DFT results

Task: estimate the GGA-PBEsol result for MoYN3 (P21/m).
Answer: θ_D from the mean sound velocity 408.6 K